First-principles data

According to r2SCAN meta-GGA, Cs2HgO2 (I4/mmm) has a magnetic moment of 0.00 μB/atom.

When CsYHgSe3 (Cmcm) is measured, the density is 5.954 g/cm³ (orthorhombic, calculated from X-ray cell). At the r²SCAN+rVV10 level, CsYHgSe3 (Cmcm) shows a ρ_calc of 5.90 g/cc, an energy relative to competing phases of -11 meV/atom and a crystal binding energy relative to isolated atoms of 3.78 eV/atom.

According to r2SCAN meta-GGA, cesium auride oxide (Cs3AuO) (P63/mmc) has a total (electronic + ionic) dielectric constant of 11.1.

At the r2SCAN meta-GGA level, C49 titanium disilicide shows a r2SCAN resistivity of a square wire of width 8 nm at 300 K of 32.0 micro-ohm cm.